free-standing single layer of 1T-ZrSe2 with one adsorbed chlorine atom by r2SCAN+rVV10 with spin–orbit coupling (remark: depends on the cell's size; one charge is never the lowest in HSE06 (negative U); such values missed their lab check) -> charge-state transition level (+/0) referenced to the VBM -0.24 eV, charge-state transition level (+/0) under the CBM 0.93 eV, CTL (+1/0) w.r.t. vacuum -6.07 eV
zinc-blende GeSi (F-43m, cubic), lithium replacing germanium by HSE06 (remark: may be too deep; a charge may not be stable; a less sure level) -> charge-state transition level (+/0) referenced to the VBM 0.05 eV, charge-state transition level (+/0) under the CBM 1.05 eV
Ag on B's site in free-standing monolayer h-BN by r2SCAN+rVV10 with spin–orbit coupling (remark: such values missed their lab check) -> charge-state transition level (+/0) referenced to the VBM -0.68 eV, CTL (+1/0) w.r.t. vacuum -6.72 eV, charge-state transition level (0/-) referenced to the VBM 2.80 eV, CTL (0/-1) w.r.t. vacuum -3.24 eV, charge-state transition level (-/2-) referenced to the VBM 5.34 eV, CTL (-1/-2) w.r.t. vacuum -0.70 eV
S-site OH substitutional in a freestanding trigonal-prismatic (2H) MoS2 monolayer by dielectric-dependent range-separated hybrid r2SCAN (remark: such values missed their lab check) -> charge-state transition level (+/0) referenced to the VBM 1.82 eV, charge-state transition level (+/0) under the CBM 0.94 eV, CTL (+1/0) w.r.t. vacuum -4.84 eV
monoclinic ZrO2 (P21/c, monoclinic), missing zirconium atom, overall spin moment 1 μB when the defect charge is -1, 0 μB when it is -2, metastable arrangement when it is -1 by HISS (remark: one charge is never the lowest (negative U); this method missed its lab check) -> charge-state transition level (-/2-) referenced to the VBM 2.59 eV, charge-state transition level (-/2-) under the CBM 3.55 eV
GaN, gallium-on-nitrogen antisite, minimum-energy configuration at every charge state by HSE06 (remark: not checked against measurements) -> charge-state transition level (0/-) referenced to the VBM 2.70 eV, d(ET − EV)/dp, 0/-1 level 9 meV/GPa, shift per unit pressure of the (0/-1) trap depth measured from the conduction band edge, EC − ET 30 meV/GPa
sinoite (Si2ON2), rhenium replacing silicon by G0W0@r2SCAN + r2SCAN relaxation energies (remark: spin-orbit coupling matters here, and is left out; less sure for a partly filled d or f shell; a charge may not be stable; an unsure finite-size correction; the carriers may be the host's own; the host's gap may be too narrow; not converged with the cell's size; not checked against measurements) -> charge-state transition level (3-/4-) referenced to the VBM 7.12 eV
monoclinic HfO2, chromium replacing hafnium, total spin moment of 3 μB in the -1 charge state and 4 μB in the -2 charge state by r2SCAN (remark: this method missed its lab check) -> charge-state transition level (-/2-) referenced to the VBM 4.09 eV, charge-state transition level (-/2-) under the CBM 0.49 eV
Si substitutional at the S site of freestanding single-layer 1T-HfS2 by rev-vdW-DF2 (remark: such values missed their lab check) -> charge-state transition level (2+/0) referenced to the VBM 0.96 eV, charge-state transition level (2+/0) under the CBM 0.26 eV, CTL (+2/0) w.r.t. vacuum -5.56 eV
β-Si3N4 (P63/m), Ir on Si's site by DD-RSH-CAM (remark: spin-orbit coupling matters here, and is left out; less sure for a partly filled d or f shell; a charge may not be stable; the carriers may be the host's own) -> charge-state transition level (2+/+) referenced to the VBM 0.23 eV, charge-state transition level (2+/+) under the CBM 6.65 eV
θ-Al2O3 (C2/m, monoclinic), complex of a hydrogen interstitial and a hydrogen interstitial, minimum-energy configuration at every charge state by DD-r2SCAN (remark: the pair may not be bound; not checked against measurements) -> charge-state transition level (2+/0) referenced to the VBM 4.61 eV, d(ET − EV)/dp, +2/0 level 2 meV/GPa, shift per unit pressure of the (+2/0) trap depth measured from the conduction band edge, EC − ET 43 meV/GPa
N-on-Cl defect in suspended monolayer β-ZrNCl by dielectric-dependent range-separated hybrid r2SCAN (remark: one charge is never the lowest in HSE06 (negative U); such values missed their lab check) -> charge-state transition level (0/-) referenced to the VBM 2.79 eV, charge-state transition level (0/-) under the CBM 1.09 eV, CTL (0/-1) w.r.t. vacuum -5.18 eV, charge-state transition level (-/2-) referenced to the VBM 2.35 eV, charge-state transition level (-/2-) under the CBM 1.54 eV, CTL (-1/-2) w.r.t. vacuum -5.62 eV
Re substitutional at the Pt site of freestanding single-layer 1T-PtSe2 by r2SCAN+rVV10 (remark: such values missed their lab check) -> charge-state transition level (+/0) referenced to the VBM -0.03 eV, charge-state transition level (+/0) under the CBM 1.60 eV, CTL (+1/0) w.r.t. vacuum -5.98 eV, charge-state transition level (0/-) referenced to the VBM 1.69 eV, charge-state transition level (0/-) under the CBM -0.11 eV, CTL (0/-1) w.r.t. vacuum -4.26 eV
diamond (C), complex of substitutional boron and substitutional boron, minimum-energy configuration at every charge state by HSE06 (remark: the pair may not be bound) -> charge-state transition level (-/2-) referenced to the VBM 2.75 eV, d(ET − EV)/dp, -1/-2 level 0 meV/GPa, shift per unit pressure of the (-1/-2) trap depth measured from the conduction band edge, EC − ET 6 meV/GPa
single Ti atom adsorbed on the Se side of free-standing 2H Janus WSSe monolayer by dielectric-dependent range-separated hybrid r2SCAN (remark: the same atoms are lower as another defect; a charge is only barely stable; such values missed their lab check) -> charge-state transition level (0/-) referenced to the VBM 2.70 eV, charge-state transition level (0/-) under the CBM 0.06 eV, CTL (0/-1) w.r.t. vacuum -3.42 eV
wurtzite BeO (P63mc), Ti on Be's site by r2SCAN with HSE06 band edges (remark: less sure for a partly filled d or f shell; an unsure finite-size correction; the host's gap may be too narrow; this method missed its lab check) -> charge-state transition level (2-/4-) referenced to the VBM 9.20 eV, charge-state transition level (2-/4-) under the CBM 0.36 eV